First-principles data

Crystal	Space group	Theory	Result
orthorhombic AgAuN₂Zr₄	Amm2, No. 38	r2SCAN	reflectance (450 nm) 45 %; reflectance (550 nm) 55 %; reflectance (633 nm) 57 %; reflectance (650 nm) 58 %
tetragonal AsIn₂Pd₈	P4/mmm, No. 123	r2SCAN	mean Bader charge (Pd) -0.23 e; mean Bader charge (In) 0.85 e; mean Bader charge (As) 0.18 e